gas-phase EI fragmentation CH4 + e⁻ → [CH3]⁺ + H + 2e⁻ / B2GP-PLYP-D3(BJ)//ωB97X-D3(BJ) (remark: this method's mean absolute error is over its lab check's limit) / thermodynamic threshold (T = 0 K) 14.14 eV
gas-phase dissociative electron attachment e⁻ + Zn(allyl)2 → Zn(allyl) + allyl⁻ / r²SCAN-D4//ωB97X-D3(BJ) (remark: not checked against measurements) / thermodynamic threshold (T = 0 K) 1.72 eV
gas-phase ion-pair dissociation e⁻ + AsH2I → AsHI⁺ + H⁻ + e⁻ / PBE0-D3(BJ)//ωB97X-D3(BJ) (remark: not checked against measurements) / thermodynamic threshold (T = 0 K) 10.77 eV
the gas-phase dissociative ionization e⁻ + HfCl(OMe)2 → Hf(OMe)2⁺ + Cl + 2 e⁻ / PBE0-D3(BJ)//ωB97X-D3(BJ) (remark: not checked against measurements) / thermodynamic threshold (T = 0 K) 11.23 eV